Computed values

crystal	symmetry	case	functional	remark	result
LiTaTeO6	R3	-	r2SCAN, Reuss's bound at 300 K	-	r2SCAN Reuss-averaged bulk modulus at room temperature 115.8 GPa
SrCaYRuO6	Pc	(10-1) surface	DFT-r2SCAN	-	surface formation energy 1.34 J/m²
Sr2Ga2O5	Pbam	-	DFT-r2SCAN	-	E_form -2.53 eV per atom
TaVC2	R-3m	(10-14) surface	DFT-r2SCAN	-	work function Φ 3.91 eV
L10 MnPd	-	-	PBEsol, Reuss's bound at 300 K	-	bulk modulus in the Reuss approximation at room temperature calculated with the PBEsol functional 155.6 GPa
Rh5InAl4	P4/mmm	-	r2SCAN, for the best-conducting or the mean polarisation	above a zero of ε1 at 2.06 eV that is too damped to count	energy ħω_pl of the lowest plasma resonance (highest-conductivity or mean polarisation) 19.34 eV
ThNbC2	R-3m	-	isotropic Eliashberg theory in PBEsol	-	superconducting transition temperature from isotropic Eliashberg theory 4.6 K
TaBr4Cl	P-1	(10-1)-oriented surface	DFT-r2SCAN	-	surface formation energy 0.03 J/m²
Ba4SnS5	I4	-	r2SCAN+rVV10	-	compression modulus 44 GPa
Cs2MnTe2	Ibam	temperature: 300, mass of: Cs, mass: 300.0	Boltzmann equation in r2SCAN+rVV10, with Cs's mass set to 300	without scattering by spins	κ_l,avg (300 K, BTE, r2SCAN, mass of one element modified) 0.56 W m⁻¹ K⁻¹; lattice thermal conductivity along the most conductive direction at room temperature (BTE, r2SCAN, atomic mass of one element changed) 0.96 W m⁻¹ K⁻¹; lattice thermal conductivity along the least conductive direction at room temperature (BTE, r2SCAN, one element's atomic mass modified) 0.28 W m⁻¹ K⁻¹; r2SCAN-BTE phonon thermal conductivity anisotropy factor (highest/lowest direction) at room temperature after changing the atomic mass of one element 3.38; mean phonon thermal conductivity of the isotopically pure crystal at room temperature from the Boltzmann transport equation in r2SCAN, with the mass of one element altered 0.57 W m⁻¹ K⁻¹; r2SCAN phonon thermal conductivity in the a direction at room temperature from Boltzmann transport theory with one element's mass artificially altered 0.46 W m⁻¹ K⁻¹
BiGa2S4	P4/nnc	-	HSEsol	-	total (electronic + ionic) dielectric constant 14.5
Ca2Ir3O8	C2/m	spin-unpolarized	DFT-r2SCAN	-	volume 13.0 Å3/atom
Zn2GeS4	I-4	-	r2SCAN+rVV10	-	E_form -0.72 eV per atom
praseodymium gallate	R-3c	-	a fit to the RPA's screening (on r2SCAN's bands)	-	screening wavenumber 1.46 Å⁻¹
CuIn3P2S2	Fmm2	-	DFT-r2SCAN	-	E_form -0.49 eV per atom
Co2Ge3	C2/c	(100) surface	DFT-r2SCAN	-	surface formation energy 1.20 J/m²